DFT results

Within r2SCAN meta-GGA, Al$_4$SnSe$_8$ (R3m) is found to have a mean atomic volume of 23 A^3/atom.

Sr$_2$V$_3$O$_8$ (C2/m) was studied in DFT-LDA, where its magnetic moment per atom equals 0.2 μB per atom.

Within DFT (PBEsol), WSe$_3$ (tungsten triselenide) (C2/m) is found to have a mean atomic volume of 22 A^3/atom.

Within rSCAN, Pd$_2$Al (P6$_3$/mmc) (lattice fixed to that of Pd$_2$Pb) is found to have a density of electronic states g(E) within roughly 0.2 eV on either side of the Fermi level of 0.378 states/eV per atom.

Within HSE06 hybrid DFT, ordered Ba$_{0.5}$Ca$_{0.5}$Mg$_2$Sb$_2$ (Cmme) is found to have a calculated smallest direct gap of 0.785 eV.

Within r2SCAN meta-GGA, Sn$_8$GePb$_7$ (P$\bar{4}$) is found to have a ρ of 6.870 g/cc, an average distance from each atom to its closest neighbor of 2.849 Å, an a-axis lattice constant of 6.682 Å, a c-axis lattice parameter of 13.39 Å and an average Pb-site bond length (4 nearest neighbors) of 2.918 Å.

Pd9SnPb2 (P-3m1) was studied in r2SCAN meta-GGA, where its formation enthalpy equals -0.4 eV atom⁻¹.

Within HSE06 hybrid DFT, TaVP2O10 (P4mm) is found to have an a-axis lattice constant of 6.268 Å, a c-axis lattice parameter of 4.204 Å, a ρ of 4.564 g/cc, an average distance from each atom to its closest neighbor of 1.562 Å, a d$_{min}$(O–first shell) of 1.514 Å and a longest center-to-vertex distance in the O coordination polyhedron of 1.778 Å.